{"compound": "Tl5Ho3", "space_group": "Cmcm, #63", "method": "DFT-r2SCAN", "interband ε2 (0.5 eV)": 83, "interband ε2 (0.75 eV)": 52, "interband ε2 (1 eV)": 46, "interband ε2 (1.25 eV)": 37, "interband ε2 (1.5 eV)": 31, "interband ε2 (2 eV)": 21}
{"compound": "MnCa2N3", "space_group": "Cmce, #64", "method": "r2SCAN shifted to the HSE06 gap", "computed onset above band gap [eV]": 0.04, "onset of direct absorption at 10 per μm [eV]": 2.19, "direct absorption at 589 nm [per μm]": 8.6, "efficiency of an ideal solar cell 0.5 μm thick by direct absorption [%]": 25.4}